Computed values

Q: What does DFT-PBE give for pyrite-type palladium disulfide?
A: The volumetric mass density is 5.369 g/cm^3, the mean NN distance is 2.206 Å, the lattice parameter a is 5.953 Å and the avg. NN distance at the S site (4 neighbors) is 2.407 Å.
As measured, PdS2 (Pbca) has a density of 4.75 g/cm³.

Q: What does B3LYP give for HgZn4S5 (space group I-4m2)?
A: The theoretical minimum direct band gap is 2.527 eV.

Task: estimate the revPBE result for a nanosheet of P (phosphorus).
Answer: ionization energy 5.03 eV

Task: estimate the DFT-r2SCAN result for InBNSb (space group P3m1) (-1.2% biaxial strain in the (0001) plane).
Answer: lattice parameter a 3.577 Å, c lattice constant 6.153 Å, volumetric mass density 6.366 g/cm^3, mean NN distance 1.891 Å, smallest first-neighbour distance of antimony 2.288 Å and longest Sb bond length in the first coordination shell 2.288 Å